Computed values

[RPBE] interstitial oxygen at the (101) twin boundary in NiSi (MnP structure type), 1 solute atom per 1.01 nm² (remark: not checked against measurements; the fracture surfaces are metastable): Rice-Wang change in the work of separation per solute atom (negative if embrittling) (solute left where the cleavage finds it) = -1.65 eV
[rev-vdW-DF2//r2SCAN+rVV10] amorphous SiO2 surface with an OH density of 4.1 nm⁻², reaction O-H* + acetone → O-(acetone·H)*, 1.45 nm² supercell (remark: r2SCAN+rVV10 missed its lab check on barriers; one patch of a glass that a learned potential made; the slab has a lower form): activation barrier (from the adsorbed state) = 1.39 eV, transition-state energy (relative to the separated reactants) = 0.25 eV
[HSE06 on r2SCAN geometries] amorphous InGaZnO4 generated with a cooling rate of 270 K/ps, O atom (bonded to 3 In and 1 Ga; 2.97 Å from the defect) at an O vacancy (charge 0; the missing O was bonded to 2 In, 1 Ga and 1 Zn; nearest metals Ga at 1.6 Å, In at 1.9 Å, Zn at 2.0 Å, In at 2.3 Å and In at 3.6 Å) (remark: such values missed their lab check; a learned potential made the glass): quadrupole coupling C_Q of ¹⁷O = 2.18 MHz
[LAK + defect scattering theory] IrAl (space group Pm-3m), Si on Ir's site (remark: not checked against measurements; spin-orbit coupling would change it): residual resistivity in the dilute limit = 41.0 μΩ cm per at.%
[r2SCAN+rVV10] a free-standing (100) film of 3 cation layers cut from polar orthorhombic (Pca21) HfO2, polar axis c, bare (remark: not checked against measurements; it may have no barrier to the lower form; only metastable): mean bond length of O bound to 2 cations (at the surface) = 1.97 Å, mean Bader charge of O bound to 2 cations (at the surface) = -1.23 e, mean bond length of O bound to 3 cations (at the surface) = 2.13 Å, mean Bader charge of O bound to 3 cations (at the surface) = -1.34 e, mean bond length of O bound to 4 cations (at the surface) = 2.24 Å, mean Bader charge of O bound to 4 cations (at the surface) = -1.36 e
[B3LYP-D4/C-PCM] fourth transition state in the aqueous oxidation of the In-P bond of In(OH)2(H2O)-PH2 (a cluster model of InP) by HO2⁻, 3 further explicit waters, etchant at 1 mol/L, multistep oxidation; at this point: In-P breaks: In-P distance (bond to the leaving group) = 3.680 Å, magnitude of the imaginary frequency = 54 cm-1
[harmonic transition-state theory on r2SCAN+rVV10//rev-vdW-DF2] fragmentation of the cyclic adsorbate C(CH3)(SiCl)CHCHCHCH into methyl-Cp and SiCl adspecies on the silicon-terminated (011) facet of PtSi in the b < a < c setting (remark: the same calculation in rev-vdW-DF2 missed its lab check on barriers; no saddle, as the path falls straight to the products): log10 of the backward rate constant in s⁻¹ (300 °C, per site at unit coverages) = 5.6
[transition-state theory on r2SCAN+rVV10] amorphous SiCN:H with a hydrogen content of 21 at.% (simulation cell Si46N32C26H28), reaction Si-H + H2O → Si-OH + H2 of one molecule with one Si-H bond, at one Si–H bond of length 1.49 Å chosen for a low saddle-point energy, with nearest neighbours 1 H, 1 N and 2 C for the attacked atom and 1 Si for the leaving atom (remark: not checked against measurements; the glass is a bond-switching model; other bonds change too; no tunnelling or back reaction): log10 of the prefactor in s⁻¹ (including the zero-point term, 25 °C) = 12.5, log10 of the prefactor in s⁻¹ (including the zero-point term, 400 °C) = 12.2, log10 of the prefactor in s⁻¹ (including the zero-point term, 900 °C) = 12.1
[r²SCAN] SrTiO3 (space group #221), cubic perovskite structure, in tension along [110], other stresses relaxed (remark: in r2SCAN the structure is unstable, or nearly so, even before it's strained; run without spin, though a magnetic state lies lower at the highest stress): volume change (at 1% tensile strain) = 0.5 %, volume change (at 2.5% tensile strain) = 1.4 %, volume change (at 5% tensile strain) = 2.8 %, volume change (at 7.5% tensile strain) = 4.4 %, volume change (at 10% tensile strain) = 6.0 %, volume change (at 12.5% tensile strain) = 7.7 %
[HSE] ScAl7N8 (space group #8), point defect Ru_Al, ordered alloy, Wyckoff position 2a, coordinated by 4 N at an average distance of 1.91 Å: distance from the Ru atom to its nearest neighbour, N (charge +3) = 1.82 Å, displacement of the Ru atom from the lattice site (charge +3) = 0.14 Å, distance from the Ru atom to its nearest neighbour, N (charge +2) = 1.87 Å, displacement of the Ru atom from the lattice site (charge +2) = 0.26 Å, distance from the Ru atom to its nearest neighbour, N (charge +1) = 1.89 Å, displacement of the Ru atom from the lattice site (charge +1) = 0.35 Å
[HSE] near-interface oxygen vacancy in a-Al2O3/a-InGa3Zn2O8, 2.6 Å from interface 1 in a-InGa3Zn2O8, coordinated by 1 Ga and 2 Zn (remark: one site in one model): net spin moment (charge state +1) = 1 μB, shortest distance across the vacancy, Ga-Zn (charge state +1) = 3.06 Å, largest Hirshfeld spin of one atom, on Ga (charge state +1) = 0.39 μB
[optB88-vdW//rev-vdW-DF2] CH3CH2CH2 adsorbed on Co/Si-terminated CoSi2(110) (remark: the same calculation in rev-vdW-DF2 missed its lab check): formation energy (against CH4(g) and H2(g)) = 1.21 eV